Computed values

transition-state theory on rev-vdW-DF2//r²SCAN+rVV10 run on OH-terminated amorphous HfO2 (6.7 OH nm⁻²), reaction O-H* + SiMe3(NHSiMe3) → O-SiMe3* + SiMe3(NH2) (SiMe3(NHSiMe3) = hexamethyldisilazane), 1.19 nm² slab cell, gas phase at 10 Pa (remark: this method missed its lab check on sticking probabilities; a lower path may exist; one patch of a glass that a learned potential made) finished: activation energy of the reaction from the adsorbed state, from the local Arrhenius slope at 250 °C = 0.98 eV, log10 of the first-order rate constant for reaction of the adsorbed species, in s⁻¹, at 250 °C = 2.1, log10(k_−1/s⁻¹) for the reverse step at 250 °C = -0.8, log10 of the reactive sticking probability at 250 °C = -8.9